Crystal	Space group	System	Theory	Remark	Specific surface energy [J m-2]
monoclinic Zn$_{3}$MgSSe$_{3}$	Cm, No. 8	(010) surface, 6.0 Å thick film	PET-OMAD-S (machine-learned potential)	-	0.4
rhombohedral Al$_{4}$Cu	R$\bar{3}$m, No. 166	(10$\bar{1}$1) surface, 9.7 Å thick film	HSE06	doubtful: it includes the strain energy of another functional's geometry	1.0
tetragonal CdCu$_{2}$SiS$_{4}$	I$\bar{4}$2m, No. 121	(100) surface, 10.8 Å thick film	PBEsol	-	0.9
tetragonal Mo$_{4}$W$_{2}$Nb	I4mm, No. 107	(110) surface, 11.1 Å thick film	PET-OMat-S (machine-learned potential)	-	2.9
orthorhombic CuCsS	Cmcm, No. 63	(100) surface, 10.5 Å thick film	r2SCAN+SOC	doubtful: it includes the strain energy of another functional's geometry	0.3
Pd13Si2	P-1	(010) surface, 12.0 Å film	r²SCAN	-	1.6
Sr2Pd	I4/mcm	(101) surface, 7.6 Å film	r²SCAN	doubtful: the cell's symmetry or starting geometry may have kept it from a lower structure	0.5
monoclinic AuLiS$_{2}$	C2/m, No. 12	(010) surface, 12.4 Å thick film	PET-OMat-S (machine-learned potential)	-	0.9
tetragonal NiCs$_{2}$Br$_{5}$	I4mm, No. 107	(100) surface, 11.3 Å thick film	r²SCAN	-	0.1
La2PdZn	P21/m	(010) surface, 9.2 Å film	PBEsol	-	1.0
monoclinic WGeAs	C2/m, No. 12	(010) surface, 8.1 Å thick film	r2SCAN+SOC	doubtful: it includes the strain energy of another functional's geometry	1.8
tetragonal Sc$_{4}$AsSe$_{4}$	I4/m, No. 87	(110) surface, 18.0 Å thick film	r2SCAN+rVV10	doubtful: it includes the strain energy of another functional's geometry	1.1
hexagonal CuNiMo	P$\bar{6}$m2, No. 187	(11$\bar{2}$0) surface, 6.1 Å thick film	HSE06	doubtful: it includes the strain energy of another functional's geometry	2.6
tetragonal PdFeP	P4/nmm, No. 129	(100) surface, 9.0 Å thick film	LDA	doubtful: it includes the strain energy of another functional's geometry	2.3
orthorhombic Pb$_{5}$Se$_{2}$Te$_{3}$	Immm, No. 71	(100) surface, 4.4 Å thick film	CHGNet 0.3.0 (machine-learned potential)	doubtful: the cells may differ in a second way, such as a distortion that only some of them made, so their differences needn't come from the stated change	0.1
tetragonal Pd$_{4}$Ti	I4/m, No. 87	(001) surface, 7.7 Å thick film	MEAM (force field)	-	2.3